First-principles data

crystal	space group	functional	elastic constant C13 [GPa]	elastic constant C33 [GPa]	elastic constant C44 [GPa]
ordered Ge1.5Si1.5N4	#166	DFT (PBEsol)	91.01	628.5	184.0